ZrKF5(001) surface [Immm, No. 71], 9.1 Å film
functional: vdW-DF2
IP: 9.94 eV

AlIn2Sc5 [I4/mmm, No. 139]
functional: MACE-MPA-0 (machine-learned potential)
remark: doubtful: it relaxed to a cell whose proportions differ from the given one's by over 8%; without LO-TO splitting
highest-frequency Γ mode without LO–TO splitting: 216 cm-1

NiCu4Al2 [Cm]
functional: SevenNet-0 (machine-learned potential)
G_VRH: 32.64 GPa
modulus of elasticity (Hill average): 90.34 GPa
Poisson's ratio νH in the Hill approximation: 0.384
longitudinal wave velocity of the polycrystalline aggregate: 4.948 km/s
transverse wave speed cT in a polycrystalline solid: 2.148 km/s
Debye temperature from elastic constants: 312.9 K

W3Ti [Fm-3m, No. 225]
functional: HSE06
DOS near EF (about ±0.4 eV): 0.690 states/eV per atom

GaNa3I4 [I4/mmm, No. 139], neutral Ga-on-Na antisite defect (site 1 of 2), 32-atom cell
functional: vdW-DF-C09
computed max. energy gap near EF: 2.018 eV
computed energy gap between occupied and unoccupied states: 2.018 eV

Sn2Pb4S3Te3 [P3m1, No. 156], neutral Sn self-interstitial, 48-atom cell, from the pure elements
functional: WC
remark: doubtful: it includes the strain energy of another functional's geometry
E_f: 1.74 eV

MoGeSi [P4/nmm], (100) surface, 13.6 Å film
functional: PET-OMat-S (machine-learned potential)
surface formation energy: 1.83 J m⁻²

Ni2ZrGe3(001) surface [I4/mmm, No. 139], 11.9 Å film
functional: r2SCAN
DOS near EF (about ±0.2 eV): 0.598 states/eV per atom